DFT results

According to rev-vdW-DF2, SiH3CH3 adsorbed on Si-terminated NiSi2(111) precovered with 15.6 Si per nm² (1.15 nm² cell) has a C–H bond distance in the adsorbate of 1.10 angstrom, a C–Si bond distance in the adsorbate of 1.88 angstrom and a max. Si-H bond length (adsorbate) of 1.50 angstrom.